| formula | system | functional | energy of mixing from GeSiP2 and SnSiP2 as such sheets [meV/atom] |
|---|---|---|---|
| Sn₅GeSi₆P₁₂ | sheet | DFT (PBEsol) | 2.504 |